[PBEsol on r2SCAN+rVV10 geometries] anatase TiO2:Sc,Ta (4 Sc and 4 Ta at Ti sites, 8-formula-unit cell), space group P2/c, lowest-energy configuration sampled, fully relaxed at zero pressure, a ≤ b in the parent anatase frame (remark: not checked against measurements): mean Z*_aa(Sc) = 4.51 e, average Born effective charge of Sc along the b axis = 4.51 e, average Born effective charge of Sc along the c axis = 4.00 e, mean Z*_aa(Ta) = 6.12 e, average Born effective charge of Ta along the b axis = 6.12 e, average Born effective charge of Ta along the c axis = 5.96 e
[r2SCAN-D4//ωB97X-D3(BJ)] gaseous AlH2Cl, name: chlorodihydridoaluminium (remark: this method's mean absolute error is over its lab check's limit): ionization energy without geometry relaxation = 10.71 eV
[ωB97M-V/SMD//B3LYP-D4] HCl attack on a GeCl2(OH)-OGeH3 cluster representing GeO2 with Ge–O bond rupture in aqueous medium, associative mechanism, 3 additional explicit waters, preformed etchant complex at 1 mol/L (remark: this method missed its lab check): Gibbs free energy barrier at 25 °C (largest rise from the reactants or any preceding minimum) = 38.2 kJ mol⁻¹, log10 of the per-bond transition state theory rate in s⁻¹ at 25 °C with 1 M preformed etchant complex = 6.1
[LAK on r2SCAN geometries] amorphous In-Ga-Zn oxide (In:Ga:Zn = 3:1:1), Zn atom (bonded to 4 O at 1.95 to 2.09 Å), defect-free, quenched sample 4 (remark: such values missed their lab check; a learned potential made the glass): nuclear quadrupole coupling constant C_Q of ⁶⁷Zn = 20.3 MHz